Calculated properties

amorphous indium gallium zinc oxide with an atomic ratio of In:Ga:Zn = 2:1:2, Zn atom (bonded to 4 O at 1.91 to 2.01 Å), sample 6, generated by quenching, no defect introduced
functional: HSE06 on r2SCAN geometries
remark: such values missed their lab check; a learned potential made the glass
quadrupole coupling C_Q of ⁶⁷Zn: 22.8 MHz

baddeleyite-type HfO$_{2}$, Cu-Mg pair (Cu$_{\mathrm{i}}$–Mg$_{\mathrm{Hf}}$), charge -1, atom: O with 2 Hf at 2.02 to 2.11 Å, 1 Mg at 2.10 Å and 1 Cu at 2.16 Å, 2.1 Å from the defect
functional: r2SCAN ΔSCF
remark: such values missed their lab check
core-level O 1s binding-energy shift (relative to the same site in the perfect crystal): -0.48 eV
core-level O 1s binding-energy shift (relative to the mean over O's sites in the perfect crystal): -0.73 eV
initial-state part of the O 1s shift (relative to the same site in the perfect crystal): -0.38 eV
final-state (screening) part of the O 1s shift (relative to the same site in the perfect crystal): -0.10 eV

bixbyite In2O3 [Ia-3], interstitial H next to interstitial O, net spin 1 μB at charge 0 and 0 μB at charge -1
functional: DD-r2SCAN + one-dimensional multiphonon theory with HSE06 coupling
remark: one charge is never the lowest (negative U); depends on where the coupling is taken; such values missed their lab check badly, and real capture can be far faster
direct multiphonon capture cross-section at 300 K (electron capture at charge 0): 2.5e-16 cm²

GaP, interstitial Al, net charge +1 e
functional: GGA-PBEsol
distance from Al to P (the nearest P): 2.32 Å
stretching force constant between Al and P (the nearest P): 8.0 eV/Å²
distance from Al to P (the 2nd to 4th nearest P): 2.43 Å
stretching force constant between Al and P (the 2nd to 4th nearest P): 4.9 eV/Å²
distance from Al to Ga (the nearest Ga): 2.56 Å
stretching force constant between Al and Ga (the nearest Ga): 4.6 eV/Å²

S-adsorbed Si(100) (θ = 0.8 S/nm², clean starting surface: p(2×2), buckled dimers), removal of one surface atom as SiS(g), lateral cell area of 1.18 nm²
functional: HSE06//r2SCAN+rVV10
remark: not checked against measurements; an upper bound
removal energy (at the easiest site found, with any ligands taken from the surface): 4.77 eV

4H-SiC [P6$_{3}$mc], C-site La, 4H polytype, off-center La on the hexagonal C site, charge state +3, free-carrier scattering neglected, directionally averaged
functional: HSE06 (partly with r2SCAN force constants) + T-matrix and Boltzmann transport
remark: the same calculation in r2SCAN missed its lab check on dopants that give free carriers; the defect's scattering is probably a little low; rough, as it's largely extrapolated to long waves; from a small supercell, whose images affect the defect strongly
lattice thermal conductivity at 300 K (1e21 defects/cm³): 31.6 W/(m K)

reaction C2H2* → 2 CH* on Sc/Si-terminated ScSi(010) (axes c < a < b)
functional: harmonic transition-state theory on RPBE//rev-vdW-DF2
log10 of the forward rate constant in s⁻¹ (200 °C): 0.3
log10 of the forward rate constant in s⁻¹ (300 °C): 2.7
log10 of the forward rate constant in s⁻¹ (400 °C): 4.4
log10 of the backward rate constant in s⁻¹ (300 °C, per site at unit coverages): 2.6
log10 of the reaction probability per collision from the gas (300 °C): -2.5

SiO$_{2}$(101) (α-cristobalite, single SiOH: 4.9 nm⁻²), surface O atom (bonded to Si, and to W of the adsorbate; 0.4 Å below the adsorbate-free surface's top heavy atom) beside the adsorbed product of the step O-WCl3(OH)* + H2O → O-WCl2(OH)2* + HCl (earlier: WCl5 binds at O-H and loses Cl as HCl, then H2O replaces the grafted group's Cl with OH, releasing HCl), θ = 0.61 nm⁻²
functional: HSE06 ΔSCF on r2SCAN+rVV10 geometries
remark: its lab check passed, but had no case like this; the product may have lower forms
core-level O 1s binding energy (from the vacuum level of the adsorbate-free surface, calibrated to one measured line): 537.52 eV
core-level O 1s binding-energy shift (relative to the substrate's own line): -0.43 eV

rhenium adatom on rhodium (100)
functional: r2SCAN+rVV10
remark: this method missed its lab check on metal adatoms; the adatom is metastable, as it's lower once it enters or rearranges the surface; the program warned about an electronic state
adsorption energy from the free atom (negative if bound): -6.450 eV

initially bare Ru(10-10), after adsorbing 13.1 H per nm², 0.92 nm² cell
functional: r2SCAN+rVV10
remark: r2SCAN+rVV10's magnetism here may be an artefact
number of broken back bonds in the cell: 0

zinc-blende InP [F-43m], Be on In's site next to P on In's site, charge +1, Cs symmetry, local vibrational mode: the 3rd highest of 14 found about its light atoms
functional: r²SCAN
remark: further local modes may be missing; the cell may be too small
harmonic wavenumber: 380 cm-1
harmonic wavenumber (64-site cell, one k-point): 383 cm-1

Rh_Co defect 3.8 Å beneath the Co/Si-terminated (110) surface of CoSi$_{2}$
functional: RPBE on rescaled rev-vdW-DF2 geometries
remark: the same calculation in rev-vdW-DF2 missed its lab check on pure metals
substitution energy (Rh taken from solid Rh, Co returned to ferromagnetic solid Co): -0.06 eV

β-Ga2O3 [C2/m], Mg on Ga's site next to S on O's site, charge +1, on the Ga site with 6 O at 1.94 to 2.07 Å and the O site with 3 Ga at 1.84 to 1.94 Å
functional: r²SCAN
remark: such values missed their lab check
initial-state O 1s binding-energy shift from the perfect crystal (one atom 3.1 Å from the defect's centre, the higher in value of 2 sorts there): 0.33 eV
initial-state O 1s binding-energy shift from the perfect crystal (one atom 3.3 Å from the defect's centre): -0.24 eV
initial-state O 1s binding-energy shift from the perfect crystal (one atom 3.9 Å from the defect's centre): 0.53 eV
initial-state O 1s binding-energy shift from the perfect crystal (one atom 5.3 Å from the defect's centre): 0.57 eV
initial-state O 1s binding-energy shift from the perfect crystal (one atom 5.5 Å from the defect's centre): 0.76 eV
initial-state O 1s binding-energy shift from the perfect crystal (one atom 6.3 Å from the defect's centre): 0.55 eV

reaction Ir(acac)(CO)2* + O* → Ir(CH3C(O)CHC(CH2)O)(CO)2* + OH* on Ir(100), acac: acetylacetonate
functional: optB88-vdW//rev-vdW-DF2
remark: this method puts whole depositions too far uphill
reaction energy (each species adsorbed separately): -0.78 eV

InGaZnO4 [P2/m], Li on Zn's site next to W on In's site, Ga and Zn ordered in rows, charge 0, spin 1, on the In site with 6 O at a mean 2.19 Å, about C1 symmetry, nucleus: In with 6 O at 2.15 to 2.25 Å, 3.3 Å from the atom with the most spin
functional: HSE
remark: sensitive to the k-mesh
quadrupole coupling eQVzz/h of ¹¹⁵In: 161 MHz
field-gradient asymmetry η: 0.69
net spin on the atom (in its Voronoi cell): 0.021 electrons
net s spin on the atom (in its PAW sphere): 0.020 electrons
net p spin on the atom (in its PAW sphere): 0.006 electrons
net d spin on the atom (in its PAW sphere): 0.001 electrons

Ni2Al3 [P-3m1], D513 structure, in tension along [0001], other stresses relaxed
functional: GGA-PBEsol
remark: the same calculation in r2SCAN missed its lab check
ideal tensile strength (first peak of the true stress): 22.7 GPa